a shorted capacitor of polar (Pca21) ZrO2 (001) between Ti-ended TiN(111) electrodes, 8 cation planes thick, rock-salt TiN strained to fit the film, abrupt single-domain model, polarization counted from cubic fluorite, polarized from bottom to top, with one O moved from the film's outermost layer into the electrode at the bottom interface, one per 80 Å², neutral cell by LDA on r2SCAN+rVV10 geometries (remark: the same calculation in r2SCAN+rVV10 missed its lab check; an electrode reconstructed; the defect may be spread over several sites) → film-to-electrode O transfer energy ΔE 0.46 eV
a shorted capacitor of polar (Pca21) Hf0.5Zr0.5O2 (001) between Ti(0001) electrodes, 8 cation planes thick, ordered alloy, hcp Ti strained to fit the film, abrupt single-domain model, polarization counted from cubic fluorite, polarized from bottom to top, with one O moved from the film's outermost layer into the electrode at the top interface, one per 79 Å², neutral cell by PBEsol on r2SCAN+rVV10 geometries (remark: the same calculation in r2SCAN+rVV10 missed its lab check; the film became distorted at an interface) → film-to-electrode O transfer energy ΔE -0.76 eV